First-principles data

Compound & System & Theory & Remark & Specific surface energy [J/m²] \\
\hline
antipolar orthorhombic ZrO2 (210) surface, space group Pbca & long axis a, with water at a chemical potential of -1.0 eV from a free molecule's energy at 0 K, lowest termination found & r²SCAN+rVV10 & this method missed its lab check & 1.01 \\